First-principles data

An In atom (neighbours O at 2.07, 2.14, 2.20, 2.21 and 2.27 Å; H at 1.83 Å; nearest metal In at 3.04 Å; 1.83 Å from the defect) at an O vacancy holding two H (charge 0; as two H on metals; the missing O was bonded to 3 In; nearest metals In at 1.9 Å, In at 2.1 Å, In at 2.1 Å, In at 3.7 Å and In at 3.7 Å) in amorphous indium-gallium oxide (3:1 In:Ga) was studied in r2SCAN ΔSCF (remark: not checked against measurements; a learned potential made the glass), where its core-level In 3d binding-energy shift (relative to its element's mean in the defect-free film) equals -0.37 eV.
An In atom (with a share of the trapped electrons; neighbours O at 2.01, 2.10 and 2.22 Å; nearest metal Ga at 2.49 Å; 2.19 Å from the defect) at an O vacancy (charge 0; the missing O was bonded to 1 In and 2 Ga; nearest metals Ga at 1.6 Å, Ga at 1.8 Å, In at 2.2 Å, Ga at 3.2 Å and Ga at 3.5 Å) in amorphous indium-gallium oxide (1:2 In:Ga) was studied in HSE06 ΔSCF on r2SCAN geometries (remark: not checked against measurements; a learned potential made the glass), where its core-level In 3d binding-energy shift (relative to its element's mean in the defect-free film) equals -0.28 eV.